| crystal | space group | functional | result |
|---|---|---|---|
| Mg2Hf3O8 | P63mc, #186 | HSE06 | computed band gap 6.15 eV |
| Al3SbP2 | P-421m, #113 | HSE06 | computed minimum direct band gap 1.48 eV; computed band gap with SOC 1.32 eV |
| (20-3) LaO surface | Cm, #8 | r2SCAN+rVV10 | surface formation energy 1.14 J/m2 |
| CsYTe2 | R-3m, #166 | G0W0@r2SCAN | computed G₀W₀ quasiparticle band gap 2.60 eV |